wet-etch step in which water, with the help of H2SO4(aq), cleaves the B-O bond of B(OH)2-OSi(OH)3 (model cluster for borosilicate glass), associative reaction path, 1 M etchant as a preformed complex, 3 added explicit waters by ωB97M-V/SMD//B3LYP-D4 (remark: this method missed its lab check) => Gibbs energy change ΔG for forming the prereaction complex from the separated reactants at 25 °C 21.7 kJ/mol, ΔG of TS1 for B-O bond formation at 25 °C with respect to the separate reactants 46.3 kJ/mol, free-energy difference at 25 °C (first intermediate, an adduct, minus separated reactants) 30.0 kJ/mol, second-intermediate free energy referenced to the free reactants (adduct, 25 °C) 55.1 kJ/mol, ΔG‡ for B-O bond cleavage via TS3 measured from the separated reactants at 25 °C 57.8 kJ/mol, ΔG(separated reactants → product complex) at 25 °C 17.3 kJ/mol
conversion of AlH(N(CH3)3) adsorbed on Rh(111) into surface-bound Al(N(CH3)3) and one hydrogen adatom by rev-vdW-DF2 => breaking Al-H bond distance at the TS 2.47 Å, transition-state imaginary-mode wavenumber with immobile slab atoms, sign dropped 361 1/cm, q_ads(TS), net Bader charge 1.70 e